Calculated properties

Task: estimate the r2SCAN+rVV10 with HSE06 band edges result for the point defect Si_i in InAs (each chemical potential set to the energy per atom of the pure element) (remark: a lower state may be missing; not checked against measurements).
Answer: ΔHf (EF = E_VBM + Eg/2) 2.24 eV and ground-state defect charge for EF − EV = Eg/2 2 e

Task: estimate the r2SCAN+rVV10 result for polar Pca2₁ HfO2 containing Ba on 3.12% of cation sites together with compensating O-site vacancies on 1.56% of O sites ((001) film, -1% biaxial strain, Hf31BaO63 SQS cell, homogeneous polarization switching via the tetragonal phase) (remark: not checked against measurements).
Answer: energy barrier for polarization reversal 97.7 meV per formula unit, energy of the switched state referenced to the as-built state, dopants staying on the same sites 58.9 meV per formula unit and spontaneous polarization Ps (half the switched charge along c) 50.9 μC cm⁻²

Task: estimate the B2GP-PLYP-D3(BJ)//ωB97X-D3(BJ) result for the gas-phase dissociative electron attachment e⁻ + SiMe2(SMe) → SiMe(SMe) + CH3⁻ (remark: not checked against measurements).
Answer: Eth (thermochemical, 0 K) 2.18 eV

Q: What does r2SCAN + Boltzmann transport with a constant mean free path give for CaPd2Ge2 in I4/mmm, #139 (cell and coordinates from the r²SCAN meta-GGA) (remark: this method missed its lab check; the bands' parts of the mean Hall coefficient nearly cancel, so unequal scattering could change even its sign)?
A: The ordinary low-field Hall coefficient RH for B ∥ a at 295 K (negative for electrons) is 0.446 ×10⁻¹⁰ m³/C, the RH (ordinary, B → 0, B ∥ c, T = 295 K, negative if electron-like) is 0.887 ×10⁻¹⁰ m³/C and the ordinary Hall coefficient R0 in the weak-field limit at 295 K, averaged over directions (negative for electron-like carriers) is 0.593 ×10⁻¹⁰ m³/C.

Task: estimate the HSE06 result for the point defect P_O in m-HfO2 (4-coordinate O site, mean O–Hf bond length 2.20 Å, spin-only moments 1 μB (charge +4) and 0 μB (charge +3)) (remark: it has rearranged away from the named sites; one charge is never the lowest (negative U)).
Answer: configuration coordinate displacement ΔQ for the +4/+3 transition 2.51 amu^½ Å and peak atomic displacement for the +4/+3 charge-state pair 0.12 Å

Task: estimate the HSE06 on r2SCAN geometries result for an In atom (neighbours O at 2.09, 2.13, 2.18, 2.18, 2.19 and 2.19 Å; nearest metal Zn at 2.96 Å; 4.18 Å from the defect) at interstitial H (charge 0; as H on metal; nearest metals Zn at 1.7 Å, Zn at 1.8 Å, Ga at 2.6 Å, Ga at 3.3 Å and Zn at 3.3 Å) in a-InGaZnO4 at a low density of 5.53 g/cm³ (remark: a learned potential made the glass; this method's Ga and In couplings were 30 to 70% too small in two measured radicals; the isotropic part lacks core polarization; this form is never the stable one in HSE06).
Answer: ¹¹⁵In hyperfine tensor average (Axx + Ayy + Azz)/3 -86.8 MHz, principal value of A(¹¹⁵In) with the smallest magnitude -73.9 MHz, principal ¹¹⁵In hyperfine coupling constant of intermediate magnitude -91.8 MHz and ¹¹⁵In hyperfine interaction along the principal axis of strongest coupling -94.8 MHz

Task: estimate the r2SCAN + T-matrix and Boltzmann transport result for the point defect N_C in cubic diamond (C) (uncharged, spin moment 1 μB per defect, 1e20 defects per cm³) (remark: this method missed its lab check; leaves out scattering by the defect's spin or reorientation).
Answer: average inverse phonon lifetime due to defects at 4 THz 0.096 ns⁻¹, average inverse phonon lifetime due to defects at 6 THz 0.54 ns⁻¹, average inverse phonon lifetime due to defects at 8 THz 2.0 ns⁻¹, average inverse phonon lifetime due to defects at 12 THz 18 ns⁻¹, average inverse phonon lifetime due to defects at 16 THz 76 ns⁻¹ and average inverse phonon lifetime due to defects at 24 THz 63 ns⁻¹

Task: estimate the LAK result for ScPdZn in Cmcm, #63 (relaxed using the r2SCAN functional, a the shortest axis and b the longest).
Answer: average Fermi velocity 6.06 ×10⁵ m/s

Q: What does r2SCAN give for P occupying an Al site at the coincidence-site-lattice Σ7 (321)[-111] symmetric tilt boundary in CsCl-type RuAl (on an Al site at a distance of 1.5 Å from the grain boundary plane, 1 solute atom per 1.00 nm² of boundary) (remark: not checked against measurements)?
A: The solute binding energy relative to a substitutional site in bulk RuAl, negative if bound is -0.01 eV.

Task: estimate the HSE06 result for substitutional N on the O site in amorphous In-Ga-O (In:Ga = 2:1) (O site, original bond lengths 1.81 Å (Ga), 2.14 Å (In), 2.28 Å (In), Fermi energy at the CBM, relative to ½N2 and ½O2) (remark: a learned potential made the glass; not checked against measurements, and a related check on crystals missed; a single hole may be bound too weakly; one site in one model).
Answer: defect formation energy E^f[X^q] for q = 0 4.40 eV

Task: estimate the r2SCAN + dilute-defect thermodynamics result for Al3Ni in Pnma, #62 (off-stoichiometric, +0.2 at.% Ni) (remark: this method missed its lab check on diffusion in compounds).
Answer: apparent activation energy for a-axis diffusion by the Al vacancy mechanism at 300 °C, vacancy formation plus migration 1.86 eV, Q_eff (E_f + Em) for diffusion via Al interstitials, ∥ a, 300 °C 3.08 eV and Q_eff (E_f + Em) for diffusion via Ni interstitials, ∥ a, 300 °C 1.73 eV

Task: estimate the r2SCAN+rVV10 result for 2-atom W cluster supported on α-cristobalite SiO2(101) with a single-silanol density of 4.9 nm⁻² (remark: this method missed its lab check; reactions weren't searched for, so a lower one may exist).
Answer: energy of the configuration with broken surface bonds relative to the lowest-energy intact one -2.14 eV